crystal, case, method, "near-Fermi-level density of states (DOS, window half-width ≈ 0.2 eV) [states/eV per atom]"
Ge₂Ti, "film, in (001) orientation,, thickness of about 11 Å, with substitution of the outermost Ti by Mo", PBEsol, 0.733